Computed values

According to HSE06, Nb8Mn5Fe3 (space group Pm-3m) (remark: doubtful: it includes the strain energy of another functional's geometry) has an energy of mixing from NbMn and NbFe in the Pm-3m structure of 36.28 meV/atom.